Simulation summary

| formula | system | functional | remark | result |
|---|---|---|---|---|
| a (001) superlattice of perovskite SrTiO3 and LaAlO3 | 2 and 2 cation planes in turn, stress-free, space group P4bm, pseudocubic axes a ≤ b | PBEsol | not checked against measurements; its symmetry isn't settled | unit cell parameter a 3.820 angstrom; unit cell parameter b 3.820 angstrom; length of lattice vector c 3.869 angstrom; volume per f.u. 56.47 Å³; average inter-octahedral bond angle at the shared anions 170.8 deg |
| Al-substituted rutile TiO2 (16-f.u. supercell, 2 Al_Ti, 1 oxygen vacancy) | lowest arrangement found, (001) film at +1% biaxial strain, space group Cm, the ideal rutile cell's axes a ≤ b | r2SCAN+rVV10 | not checked against measurements; the rutile cell can't hold a distortion that may lower it | unit cell parameter a 4.614 angstrom; unit cell parameter b 4.614 angstrom; length of lattice vector c 2.923 angstrom; volume per f.u. 31.11 Å³; max. cell-angle deviation from 90° 1.1 deg |
| rock salt GaN with Ca on 25% of the cation sites and Ti on 25% of the cation sites | stress-free, one quasi-random Ga24Ca12Ti12N48 cell | PBEsol | not checked against measurements | a lattice parameter 4.445 angstrom |
| Ga-doped layered hexagonal Al0.83Sc0.17N (33.3% of cation sites, layers held flat) | stress-free, one quasi-random Al24Ga16Sc8N48 cell | PBEsol | - | a lattice parameter 3.376 angstrom; unit-cell dimension along the c axis 4.361 angstrom |